DFT results

Task: estimate the r²SCAN result for interfacial Al in the Cu(111)/Al2O3(0001) coincidence interface (alpha polymorph of Al2O3, O-terminated) (energetically preferred site, 0.72 nm² of interface per solute atom, 13:4 surface cells matched at 13.9°, mismatch strain of -4.2% and -4.2% taken up by Al2O3) (remark: an idealized interface, with no sites tried inside the Al2O3; a lower, rearranged form isn't counted; the host has moments that may be an artifact).
Answer: d_min(Al-O) at the Al solute 1.75 Å, QTAIM charge of the Al solute 2.58 e and V_Vor(Al solute) 6.4 Å^3